Simulation summary

Ag₂AlTe₃ (Cc) was studied in r²SCAN+rVV10, where its average phonon frequency of the Ag atoms equals 89 cm^-1, its average phonon frequency of the Al atoms equals 268 cm^-1 and its average phonon frequency of the Te atoms equals 105 cm^-1.
Holes in Ba2TiS4 (P21/m) was studied in HSE06 + spin-orbit coupling, where its S (900 K, doping 1e+18 cm⁻³) equals 741 μV K⁻¹, its S (900 K, doping 1e+19 cm⁻³) equals 542 μV K⁻¹, its S (900 K, doping 1e+20 cm⁻³) equals 344 μV K⁻¹ and its S (900 K, doping 1e+21 cm⁻³) equals 148 μV K⁻¹.